First-principles data

| Compound | Functional | Remark | Thermochemical threshold energy at 0 K [eV] |
|---|---|---|---|
| gas-phase dissociative electron attachment e⁻ + Al(iPr) → Al + iPr⁻ | ωB97M-V//ωB97X-D3(BJ) | not checked against measurements | 2.90 |
| ReO2Br⁻ + O dissociation channel of electron attachment to an isolated ReO3Br molecule | PBE0-D3(BJ)//ωB97X-D3(BJ) | not checked against measurements | 3.46 |
| gas-phase dissociative electron attachment e⁻ + Sb(OEt)2 → Sb(OEt)⁻ + OEt | r2SCAN-D4//ωB97X-D3(BJ) | not checked against measurements; a structure keeps a stray imaginary mode | 1.56 |
| e + HfHF3 → F + HfHF2+ + 2e (dissociative ionization, gas phase) | PBE0-D3(BJ)//ωB97X-D3(BJ) | not checked against measurements | 14.67 |